First-principles data

When tetragonal CaTiO3 in I4/mcm is calculated with hybrid DFT (HSE06), the calculated band-gap energy is 3.89 eV. When CaTiO3 (Pnma) is measured, the band gap is 3.4 eV (n-type).
We ran DFT (PBEsol) on Co4NiSi10 in Immm and found that its density of states within about 0.4 eV of the Fermi energy is 0.278 states/eV per atom.
When NaLiMn2O4 in P2 (-1% uniaxial strain along [001]) is calculated with DFT (PBEsol), the electron effective mass m* is 1.66 mₑ.
We ran DFT (PBEsol) on SrHfO3 in P4/mbm and found that its E_f is -3.50 eV per atom. As measured, SrHfO3 (Pnma) has a formation enthalpy of -426.26 kcal/mol (298 K).
When Mo4S7Se in Cm is calculated with PBE+D3(BJ), the mean distance between the molybdenum site and the 6 closest atoms is 2.415 angstrom.
When a sheet of WMoSe4 is calculated with DFT (PBE), the CBM depth below vacuum is 3.66 eV.
We ran DFT (PBE) on a sheet of Sb2SeTe2 (+1% uniaxial strain along the shortest lattice vector) and found that its CBM depth below vacuum is 4.47 eV.
We ran vdW-DF on CaV4O8 in R-3m and found that its largest on-site spin moment is 1.442 μ_B.
When δ-AuSn in P6_3/mmc (shear strain of +3% between the [0001] and [11-20] directions) is calculated with PET-OMat-S (machine-learned potential), the lowest optical-branch frequency at the BZ center (negative for an imaginary mode) is 43.27 cm^-1.
We ran GW (G0W0 from PBE) on In2ClI in Amm2 (+3.6% biaxial strain in the (001) plane) and found that its calculated band-gap energy is 2.16 eV.
When InGa2P3 in Cm (+2.25% strain along the [100] axis, no transverse cell relaxation) is calculated with DFT (LDA), the hole effective mass mh* harmonically averaged over directions is 0.196 mₑ, the strain energy per atom is 4.930 meV/atom and the longitudinal stress in uniaxial tension (+) or compression (−) is 3.231 GPa.
When ScYO3 in P3m1 is calculated with DFT (r2SCAN), the calculated smallest valence-to-conduction band gap at the same k-point is 4.482 eV.
When KLaCrO4 in Cmmm (67% unlike-species pairs, Amm2 ordering) is calculated with HSEsol, the largest on-site spin moment is 2.723 μ_B.
When B2 CoSi is calculated with DFT (PBE) (remark: doubtful: the cell is unstable against strain in DFT), the Hill shear modulus is 25.52 GPa, the VRH-averaged elastic modulus E is 73.50 GPa, the C11 is 209.2 GPa, the C12 is 201.9 GPa, the C44 is 68.36 GPa and the Voigt-Reuss-Hill Poisson ratio ν_VRH is 0.440.
When Pt in Fm-3m is calculated with WC, the bulk modulus B0 is 276 GPa. In the lab, it shows a bulk modulus of 282.7 GPa (298 K).
When MnVP2 in Pmn2_1 (-3% strain along the [100] axis, no transverse cell relaxation) is calculated with PET-MAD-S 1.6 (machine-learned potential), the strain energy per atom is 10.59 meV/atom and the longitudinal stress in uniaxial tension (+) or compression (−) is -9.574 GPa.
When Pb2ZrTiO6 in Pmm2 is calculated with DFT (PBEsol), the mean atomic volume is 13.6 A^3/atom.
When SbVS4 in P-6m2 is calculated with PBE+D3(BJ), the E_f is -0.40 eV per atom.
When alpha-MgCl2 in R-3m is calculated with r2SCAN+D4, the C33 is 21.46 GPa, the C44 is 4.97 GPa and the Voigt-Reuss-Hill Poisson ratio ν_VRH is 0.252.
When RuNiGe2 in Pmc2_1 (+2.4% isotropic strain within the (001) plane) is calculated with DFT (r2SCAN), the density of states within about 0.2 eV of the Fermi energy is 0.216 states/eV per atom, the strain energy per atom is 12.66 meV/atom and the average in-plane stress (σxx + σyy)/2 (tensile > 0) is 5.964 GPa.
We ran CHGNet 0.3.0 (machine-learned potential) on Ba2FeNbO6 in P4/mmm (+1.6% isotropic strain within the (001) plane) and found that its mean atomic volume is 14.3 A^3/atom.
We ran hybrid DFT (HSE06) on CdCoF4 in Cmmm and found that its calculated band-gap energy is 3.53 eV.
When a sheet of WTe2 is calculated with rev-vdW-DF2, the E_vac − EF is 4.62 eV.
We ran r2SCAN+D4 on a sheet of BePO3 and found that its VBM depth below vacuum is 6.92 eV.
When GeSiO4 in Cmmm (uniaxial strain ∥ [001]: -2.4%) is calculated with GW (G0W0 from PBE), the calculated smallest valence-to-conduction band gap at the same k-point is 5.874 eV.
When ScTaO4 in C2/c is calculated with DFT (PBE), the calculated band-gap energy is 3.78 eV.
When InGa2AlO6 in R3 is calculated with DFT (PBEsol) (remark: without LO-TO splitting), the highest Γ-point phonon frequency is 662 cm^-1.
When Hf2CoRu2Si4 in Imm2 is calculated with DFT (PBEsol), the density of states within about 0.2 eV of the Fermi energy is 0.429 states/eV per atom.
We ran DFT (PBEsol) on a sheet of ZrNCl (ΔL/L0 = +1.5% along the in-plane direction orthogonal to a shortest lattice vector, other dimensions clamped) and found that its lowest optical-branch frequency at the BZ center (negative for an imaginary mode) is 121.8 cm^-1.
When PtNi3SiGe3 in Pm is calculated with PET-OMat-S (machine-learned potential), the lowest optical-branch frequency at the BZ center (negative for an imaginary mode) is 90.52 cm^-1.
When HfTiN2 in P4/mmm (on the lattice of HfZrN2) is calculated with DFT (PBEsol), the C13 is 77.66 GPa, the C33 is 386.6 GPa, the C44 is 127.9 GPa, the Voigt-Reuss-Hill Poisson ratio ν_VRH is 0.199, the polycrystalline longitudinal sound velocity is 6.342 km s⁻¹ and the transverse elastic wave velocity in the polycrystal is 3.887 km s⁻¹.
When ScGa2BAs4 in Pm is calculated with DFT (PBE), the density ρ is 4.606 g/cm³, the avg. NN distance rNN is 2.317 angstrom, the lattice parameter a is 6.635 angstrom, the cell length b is 3.874 angstrom, the unit cell dimension c is 6.943 angstrom and the β angle of the conventional unit cell is 90.03 °.